DFT results

Compound & Symmetry & Functional & Remark & Mixing energy relative to Sr and Mg in the P63/mmc structure [meV atom⁻¹] \\
\hline
SrMg & Cmmm & DFT-LDA & doubtful: the cell and its end members may not have kept one structure & -113.7 \\